Calculated properties

Within PBEsol, the band of the rock of GeH3 bonded to Si (mixed with the motion of the slab's own bonds; 2 modes per cell) at the reacting site after the step GeH4(g) → GeH3* + H* (at the two atoms of one dimer (bare Si and bare Si)) on clean Si(001)-2×1 (2.4 nm² cell) (remark: not checked against measurements; the product may have lower forms) is found to have an IR intensity per cell with the field normal to the surface of 0.7 km/mol.
The band of the bend of OH bonded to Si (mixed with the Si-O stretch of OH bonded to Si; the lower in wavenumber of 2 such; 3 modes per cell) at the reacting site before the step O-H* + Si(nPr)Cl3 → O-Si(nPr)Cl2* + HCl on α-cristobalite SiO₂(101) slab bearing 4.9 single silanols (≡Si-OH) per square nanometer of surface (lateral cell size 1.6 nm²) was studied in rev-vdW-DF2 (remark: not checked against measurements), where its IR intensity per cell with the field normal to the surface equals 190 km/mol.
The band of the scissor of NH2 bonded to Ga (the 3rd highest in wavenumber of 4 such; 2 modes per cell) on GaN(0001), with NH2 on three in four of the top Ga atoms and NH3 on the rest (1.0 nm² cell) was studied in PBEsol (remark: not checked against measurements; the slab has an unscreened polarization field; rough, from few k-points), where its integrated IR absorption intensity per cell, summed over both in-plane polarisations equals 39 km/mol.
Within PBEsol, the band of the torsion of OH2 bonded to Al (mixed with the Al-O stretch of OH bonded to Al; bend of OH bonded to Al; one mode per cell) on AlN(0001), with OH on three in four of the top Al atoms and H2O on the rest (1.0 nm² cell) (remark: not checked against measurements; the slab has an unscreened polarization field; rough, from few k-points) is found to have an integrated IR absorption intensity per cell, summed over both in-plane polarisations of 220 km/mol.
Within r2SCAN+rVV10, the band of the C-H stretch of CH3 bonded to N (the highest in wavenumber of 3 such; 3 modes per cell) at the reacting site after the step N-H* + Hf(NMe2)4 → N-Hf(NMe2)3* + HNMe2 on β-Si3N4(0001) with 6.0 NH2 and 6.0 NH per nm² (1.5 nm² cell) (remark: not checked against measurements; the product may have lower forms) is found to have an IR intensity per cell with the field normal to the surface of 17 km/mol.
The band of the bend of OH bonded to two Hf (the 3rd highest in wavenumber of 5 such; one mode per cell) at the reacting site after the step O-H* + HfBr4 → O-HfBr3* + HBr on hydroxylated monoclinic HfO₂(1̄11) slab carrying 2.3 bridging and 2.3 terminal OH groups per square nanometer (lateral cell size 1.3 nm²) was studied in PBEsol (remark: not checked against measurements; the product may have lower forms), where its IR intensity per cell with the field normal to the surface equals 68 km/mol.
The band of the antisymmetric Mo-F stretch of F bonded to Mo (mixed with the bend of OH bonded to two Al; the lower in wavenumber of 2 such; one mode per cell) at the reacting site after the step O-H* + MoF6 → O-MoF5* + HF on hydroxylated alpha-Al₂O₃ (0001) carrying 15.3 × 10¹⁴ bridging OH/cm² (lateral cell size 1.4 nm²) was studied in r2SCAN+rVV10 (remark: not checked against measurements; the product may have lower forms; less sure, as it couples to atoms that were held), where its IR intensity per cell with the field normal to the surface equals 1.9 km/mol.
The band of the bend of CH bonded to two C and Ru (mixed with the bend of NH bonded to C and Ru; C-C stretch of CH bonded to two C and Ru; the 4th highest in wavenumber of 7 such; 3 modes per cell) at the reacting site after the step aniline → NHPh* + H* (aniline dissociates at a bond to H) on bare Ru(0001) (1.0 nm² cell) was studied in PBEsol (remark: not checked against measurements; the product may have lower forms), where its IR intensity per cell with the field normal to the surface equals 0.7 km/mol.
The band of the symmetric Mo-O stretch of O bonded to Mo (one mode per cell) at the reacting site after the step Ge-H* + MoO2Cl2 → Ge-MoO2Cl* + HCl on Ge(100)-(2×1) with the dangling bond of each dimer atom saturated by H (lateral cell size 1.3 nm²) was studied in PBEsol (remark: not checked against measurements; the product may have lower forms), where its IR intensity per cell with the field normal to the surface equals 52 km/mol.